formula & case & theory & remark & s-projected atomic spin population (PAW sphere) [electrons] & p-orbital spin population in the atom's PAW sphere [electrons] \\
\hline
a-InGaZnO$_{4}$ cooled at a rate of 270 × 10¹² K/s & O atom (neighbours Ga at 1.83 Å (which has 3 O), In at 2.05 Å (4 O), In at 2.15 Å (6 O); 3.7 Å from the defect) at an O vacancy holding one H (charge 0; as H on metal; the missing O was bonded to 2 In and 1 Ga; nearest metals In at 2.0 Å, In at 2.1 Å, Ga at 2.2 Å, Ga at 3.4 Å and In at 3.5 Å) & LAK on r2SCAN geometries & a learned potential made the glass; the structure isn't a minimum in HSE06; this form is never the stable one in HSE06 & 0.006 & 0.081 \\